DFT results

formula	case	functional	remark	result
near-interface C dangling bond backed by three Si, SiO$_2$ on 4H-SiC(11$\bar{2}$0)	0.8 Å into the 4H-SiC from interface 1, total charge 0, reaction: C• + H2 → C-H + H	r2SCAN + transition-state theory with a kT/h prefactor	one path at one site in one model; the same calculation in HSE06 missed its lab check	log10(k$_f$/s⁻¹) with zero-point energy correction at 125 °C 10.0; log10(k$_f$/s⁻¹) with zero-point energy correction at 400 °C 11.4; log10 k$_r$ (s⁻¹, ZPE-corrected, T = 125 °C) 9.2; log10 k$_r$ (s⁻¹, ZPE-corrected, T = 400 °C) 10.9
Si dangling bond (backed by three O) near the interface of SiO2 on Si(001) under 1.5% biaxial tension	3.6 Å into the amorphous SiO2 from interface 2, total charge 0, reaction: Si• + H2 → Si-H + H	r2SCAN+rVV10 + transition-state theory with a kT/h prefactor	one path at one site in one model; the same calculation in HSE06 missed its lab check	log10(k$_f$/s⁻¹) with zero-point energy correction at 125 °C 8.3; log10(k$_f$/s⁻¹) with zero-point energy correction at 400 °C 10.4
regular O site near the interface between amorphous InGaZnO$_4$ and amorphous SiO$_2$ on top of it, model 2	0.5 Å into the amorphous InGaZnO4 from interface 1, total charge +1, reaction: O-H → H on another O, sought towards the channel's middle	HSE06 + transition-state theory with a kT/h prefactor	one path at one site in one model; an end point may not be fully relaxed; may include a change elsewhere in the stack; the path dips below its start; not checked against measurements	log10(k$_f$/s⁻¹) with zero-point energy correction at 125 °C 8.0; log10(k$_f$/s⁻¹) with zero-point energy correction at 400 °C 10.2
dangling bond of Ge3≡Ge• type near the Ge(001)/GeO$_2$ interface (model 2)	0.2 Å into the Ge from interface 2, total charge 0, reaction: Ge• + H2 → Ge-H + H	LC-ωPBE + transition-state theory with a kT/h prefactor	one path at one site in one model; the released atom ends up bonded, not free; not checked against measurements	log10(k$_f$/s⁻¹) with zero-point energy correction at 125 °C -0.8; log10(k$_f$/s⁻¹) with zero-point energy correction at 400 °C 5.1; log10 k$_r$ (s⁻¹, ZPE-corrected, T = 125 °C) -4.0; log10 k$_r$ (s⁻¹, ZPE-corrected, T = 400 °C) 3.1
Si DB backed by three Si atoms near the Si(001)/HfSiO$_4$ interface	0.6 Å into the Si from interface 1, the upper (001) face of Si against HfSiO4, total charge 0, reaction: Si-H → bare Si + H in a nearby bond	HISS + transition-state theory with a kT/h prefactor	one path at one site in one model; the same calculation in HSE06 missed its lab check	log10(k$_f$/s⁻¹) with zero-point energy correction at 125 °C -21.9; log10(k$_f$/s⁻¹) with zero-point energy correction at 400 °C -7.4; log10 k$_r$ (s⁻¹, ZPE-corrected, T = 125 °C) -0.4; log10 k$_r$ (s⁻¹, ZPE-corrected, T = 400 °C) 5.2
regular In-O bonding site near the all-amorphous interface of HfO$_2$ on In$_3$GaZn$_2$O$_8$	2.3 Å into the amorphous In3GaZn2O8 from interface 1, total charge 0, reaction: In-O + H2 → In-H + H-O	r2SCAN + transition-state theory with a kT/h prefactor	one path at one site in one model; the bonds that change differ from those named; not checked against measurements	log10(k$_f$/s⁻¹) with zero-point energy correction at 125 °C -0.4; log10(k$_f$/s⁻¹) with zero-point energy correction at 400 °C 5.3; log10 k$_r$ (s⁻¹, ZPE-corrected, T = 125 °C) 9.4; log10 k$_r$ (s⁻¹, ZPE-corrected, T = 400 °C) 11.1
Si-centred dangling bond with mixed Si₂Ge back-bonding in HfO$_2$/SiO$_2$/Si$_{0.75}$Ge$_{0.25}$(001) strained to Si	0.4 Å into the Si0.75Ge0.25 from interface 1, the upper (001) face of Si0.75Ge0.25 against SiO2, total charge 0, reaction: Si-H → bare Si + H on a nearby anion	HSE06 + transition-state theory with a kT/h prefactor	one path at one site in one model; this method missed its lab check	log10(k$_f$/s⁻¹) with zero-point energy correction at 125 °C -19.3; log10(k$_f$/s⁻¹) with zero-point energy correction at 400 °C -5.9; log10 k$_r$ (s⁻¹, ZPE-corrected, T = 125 °C) 9.6; log10 k$_r$ (s⁻¹, ZPE-corrected, T = 400 °C) 11.2
vacant O site near the interface of (001)-oriented monoclinic HfO$_2$ on amorphous SiO$_2$	0.6 Å into the amorphous SiO2 from interface 1, total charge 0, reaction: the O vacancy + H2 → 2 H on its cations	RPBE + transition-state theory with a kT/h prefactor	one path at one site in one model; not checked against measurements	log10(k$_f$/s⁻¹) with zero-point energy correction at 125 °C 9.0; log10(k$_f$/s⁻¹) with zero-point energy correction at 400 °C 10.8; log10 k$_r$ (s⁻¹, ZPE-corrected, T = 125 °C) -8.9; log10 k$_r$ (s⁻¹, ZPE-corrected, T = 400 °C) 0.3
a Si dangling bond (backed by three N) near the interface of Si3N4 on the polar faces of GaN	5.1 Å into the amorphous Si3N4 from interface 2, the N face, (000-1), of GaN against Si3N4, total charge 0, reaction: Si• + NH3 → Si-NH2 + H	HISS + transition-state theory with a kT/h prefactor	one path at one site in one model; the bonds that change differ from those named; the released atom ends up bonded, not free; a carrier stays in the bands, so the reacting atoms have another charge; not checked against measurements	log10(k$_f$/s⁻¹) with zero-point energy correction at 125 °C 3.3; log10(k$_f$/s⁻¹) with zero-point energy correction at 400 °C 7.4; log10 k$_r$ (s⁻¹, ZPE-corrected, T = 125 °C) 3.0; log10 k$_r$ (s⁻¹, ZPE-corrected, T = 400 °C) 7.3
regular Ga-O bonding site near the all-amorphous interface of HfO$_2$ on InGa$_3$Zn$_2$O$_8$	1.6 Å into the amorphous InGa3Zn2O8 from interface 2, total charge 0, reaction: among the atoms of Ga-O + H2, a step that breaks Ga-O, In-O, In-O, Hf-O, Hf-H and H-H and forms In-H, O-Hf and O-H	r2SCAN + transition-state theory with a kT/h prefactor	one path at one site in one model; a more direct path may be much lower; the reactants have a lower arrangement; not checked against measurements	log10(k$_f$/s⁻¹) with zero-point energy correction at 125 °C -1.3; log10(k$_f$/s⁻¹) with zero-point energy correction at 400 °C 4.7
Si dangling bond (backed by three O) near the interface of nitrided SiO2 on Si0.75Ge0.25(110) strained to Si	6.1 Å into the amorphous SiO2 from interface 1, total charge 0, reaction: Si• + H2 → Si-H + H	r2SCAN + transition-state theory with a kT/h prefactor	one path at one site in one model; the same calculation in HSE06 missed its lab check	log10(k$_f$/s⁻¹) with zero-point energy correction at 125 °C 8.6; log10(k$_f$/s⁻¹) with zero-point energy correction at 400 °C 10.6
an O vacancy near the interface of amorphous Al2O3 on amorphous InGaZn4O7	6.7 Å into the amorphous InGaZn4O7 from interface 2, total charge +2, reaction: H in the O vacancy + H on a nearby anion → the vacancy + H2	HSE06 + transition-state theory with a kT/h prefactor	one path at one site in one model; may include a change elsewhere in the stack; not checked against measurements	log10(k$_f$/s⁻¹) with zero-point energy correction at 125 °C -4.3; log10(k$_f$/s⁻¹) with zero-point energy correction at 400 °C 3.0; log10 k$_r$ (s⁻¹, ZPE-corrected, T = 125 °C) 6.0; log10 k$_r$ (s⁻¹, ZPE-corrected, T = 400 °C) 9.1